Calculated properties

formula & symmetry & method & energy of mixing from ZnSiN2 and MgSiN2 in the Pna21 structure [meV/atom] \\
\hline
ordered Mg$_{0.5}$Zn$_{0.5}$SiN$_{2}$ & Pc & PET-MAD-S 1.6 (machine-learned potential) & -3.642 \\